Computed values

Calculations on the chlorine–yttrium complex (Cl(O)–Y(Al)) in alpha-aluminum oxide in #167 (in the q = +1 charge state) with r2SCAN (remark: such values missed their lab check) yield an initial-state chemical shift of the oxygen 1s binding energy for one atom 2.1 Å from the centre of the defect, referenced to the perfect lattice of 0.17 eV, an O 1s binding energy shift from the defect-free crystal in the initial-state approximation, for one atom 2.2 Å from the defect centre (lower value of 2 site types at this distance) of 0.08 eV, an initial-state ΔE_B(O 1s) w.r.t. perfect crystal (one atom at r = 2.2 Å from defect center, higher-valued of 2 site types at this r) of 0.16 eV, an initial-state chemical shift of the oxygen 1s binding energy for one atom 2.3 Å from the centre of the defect, referenced to the perfect lattice of 0.08 eV, an initial-state chemical shift of the oxygen 1s binding energy for one atom 2.7 Å from the centre of the defect, referenced to the perfect lattice of 0.47 eV and an initial-state chemical shift of the oxygen 1s binding energy for one atom 3.1 Å from the centre of the defect, referenced to the perfect lattice of 0.06 eV.

With r2SCAN+rVV10, we obtain for initially bare Pd(111), after adsorbing 5.1 Br per nm² (0.79 nm² cell) (remark: from a provisional projection; its electronic state is in doubt; r2SCAN+rVV10's magnetism here may be an artefact) an avg. Br-Pd ICOHP (fcc hollow, added Br bonded to 3 Pd) of -1.53 eV and an average Br-Pd bond order (ICOBI) for added Br at an fcc hollow site bonded to 3 Pd of 0.25.

Calculations on substitutional Zr on the Al site at the Σ3 (111)[1-10] symmetric tilt grain boundary of CsCl-type IrAl (lowest-energy site, one solute atom per 0.62 nm²) with r2SCAN yield a nearest Ir neighbor distance of the Zr solute of 2.80 angstrom, a nearest Al neighbor distance of the Zr solute of 3.16 angstrom, a Bader charge of the Zr solute of 1.85 e and a volume of the Voronoi polyhedron around the Zr solute of 18.0 Å3.

With HSE06, we obtain for a nickel-on-titanium substitution (Ni(Ti)) in anatase (titanium dioxide) (charge -1, spin 1/2, about D2d symmetry, nucleus: O with 2 Ti at 1.86 to 1.93 Å and 1 Ni at 1.98 Å, 1.98 Å from the atom with the most spin, mean of 4 alike) a Fermi contact hyperfine coupling a_iso of ¹⁷O of -42.3 MHz, an anisotropic part b of the ¹⁷O hyperfine interaction (A∥ = a_iso + 2b) of -5.36 MHz, a ¹⁷O quadrupole coupling constant of -2.66 MHz, a quadrupolar asymmetry parameter η_Q of 0.20, a Voronoi spin population of the atom of 0.028 electrons and a local s-channel spin population (PAW-sphere projection) of 0.005 electrons.

Calculations on initially bare GaAs(110), after adsorbing 6.7 HCl per nm² (1.35 nm² cell) with rev-vdW-DF2//r2SCAN+rVV10 (remark: a rebuilt layer, which a real surface needn't reach; r2SCAN+rVV10 missed its lab check on level shifts) yield a surface-modification-induced change in vacuum level relative to the electrostatic potential at the slab center of -0.34 eV.

Calculations on a 3-atom Pd cluster on bare TaC(100) (lowest flat-lying form) with r2SCAN+rVV10 yield a closest Pd···Pd contact within the cluster of 2.71 angstrom, a closest contact with a surface C atom of 1.99 angstrom, a sum of the Bader charges of the cluster atoms of -0.87 e, a total Hirshfeld spin moment of the cluster of 0.0 μ_B and an adhesion energy of the cluster to the support, without cluster relaxation energy (positive = attractive) of 9.10 eV.

With HSE06, we obtain for a vanadium-on-lead substitution in rhombohedral PZT 50/50 in #160 (3a site, CN = 9 (O), d_avg = 2.77 Å) a nearest-neighbour distance d_NN of V (neighbour: O), charge +3 of 1.55 angstrom, a Δr(V) from the lattice site, q = +3 of 1.10 angstrom, a nearest-neighbour distance d_NN of V (neighbour: O), charge +1 of 1.94 angstrom, a Δr(V) from the lattice site, q = +1 of 0.87 angstrom, a nearest-neighbour distance d_NN of V (neighbour: O), charge 0 of 2.01 angstrom and a Δr(V) from the lattice site, q = 0 of 0.75 angstrom.

With PBEsol on HSE06 geometries, we obtain for the calcium–zirconium complex (Ca(Ga)–Zr(Ga)) in beta-gallium(III) oxide (charge +1, spin 1/2, on the Ga site with 6 O at a mean 2.00 Å and the Ga site with 6 O at a mean 2.00 Å, about C1 symmetry, nucleus: O with 3 Ga at 1.84 to 1.97 Å, 2.77 Å from the atom with the most spin) a Fermi contact hyperfine coupling a_iso of ¹⁷O of -11.8 MHz, an anisotropic part b of the ¹⁷O hyperfine interaction (A∥ = a_iso + 2b) of -18.7 MHz, a ¹⁷O quadrupole coupling constant of 3.14 MHz and a Voronoi spin population of the atom of 0.120 electrons.

With r2SCAN, we obtain for a Zn atom (bonded to 4 O at 1.94 to 2.08 Å) in amorphous In-Ga-Zn-O (In:Ga:Zn = 1:1:4) (quenched, defect-free, sample ID 5) (remark: such values missed their lab check; a learned potential made the glass) an electric quadrupole interaction constant C_Q(⁶⁷Zn) of 36.1 MHz and a η_Q of 0.14.

With RPBE//rev-vdW-DF2, we obtain for *BH2N(C(CH3)(NCH3))(CH3) → *Me-amd + *BH2 over Ru(10-11) (Me-amd: N,N'-dimethylacetamidinate) (remark: a lower, chelated state may have been missed) a reaction barrier measured from the adsorbed reactant of 1.11 eV.

With r2SCAN, we obtain for an O atom (bonded to 1 In, 1 Ga and 1 Zn; 3.77 Å from the defect) at an O vacancy holding one H (charge -1; as H on metal; the missing O was bonded to 3 In; nearest metals In at 1.7 Å, In at 1.7 Å, In at 2.2 Å, Zn at 3.1 Å and Zn at 3.3 Å) in a-InGaZnO4 at a low density of 4.75 g/cm³ (remark: such values missed their lab check; a learned potential made the glass; it may ionize in a larger cell; metals trap two of the electrons, and in HSE06 such forms are almost never as stable as charge +1) a ¹⁷O quadrupole coupling constant (C_Q) of 5.96 MHz and a η_Q of 0.47.

With HSE06 on r2SCAN geometries, we obtain for a Zn atom (bonded to 3 O; to 4 O without the defect; 1.73 Å from the defect) at an O vacancy (charge 0; the missing O was bonded to 2 In and 2 Zn; nearest metals Zn at 1.6 Å, Zn at 1.7 Å, In at 2.0 Å, In at 2.3 Å and Ga at 3.3 Å) in amorphous In-Ga-Zn oxide (In:Ga:Zn = 5:1:3) (remark: such values missed their lab check; a learned potential made the glass; the structure isn't a minimum in HSE06; the sign means little, as η is near 1) an electric quadrupole interaction constant C_Q(⁶⁷Zn) of -12.8 MHz.